Simulation summary

Q: What does one-shot HSE06 on r2SCAN+rVV10 orbitals and geometries give for an M-phase (P21/c) HfO2 (-111) film with 5 layers of metal ions and vacuum on both sides (with 2 × (O replaced by NH) on each face per 44 Å² cell) (remark: this method missed its lab check; sensitive to the arrangement of H; the k-mesh can miss a band edge)?
A: The mean bulk-based ionization potential (IP) of the top and bottom surfaces is 6.83 eV.

Task: estimate the one-shot HSE06 on r2SCAN+rVV10 orbitals and geometries result for a free-standing (010) film of 8 cation layers cut from non-polar orthorhombic (Pbcn) ZrO2 (indexed on a 5.0 × 5.6 × 5.2 Å cell, bare) (remark: not checked against measurements; the Pbcn crystal isn't quite a minimum; the film left that phase as it relaxed, and what it became depends on the search; the k-mesh can miss a band edge).
Answer: IP (average of both sides) 8.27 eV, electron affinity χ (two-surface average) 3.08 eV and calculated energy band gap (counting any surface states) 5.19 eV

Q: What does HSE06 on r2SCAN+rVV10 geometries give for a free-standing (011) film of 8 cation layers cut from polar orthorhombic (Pca21) Hf0.5Zr0.5O2 (polar axis c, Hf and Zr in alternate planes, with 1 × (NH2⁻ added on the positive face and H⁺ added on the negative face) per 37 Å² cell) (remark: not checked against measurements; sensitive to the arrangement of H; the k-mesh can miss a band edge)?
A: The ionization energy I at the face with positive polarization charge is 6.46 eV, the IP (P⁻ surface) is 5.37 eV, the electron affinity χ of the positively poled surface is 2.51 eV, the EA (negative polar face) is 1.42 eV and the calculated energy band gap (counting any surface states) is 3.95 eV.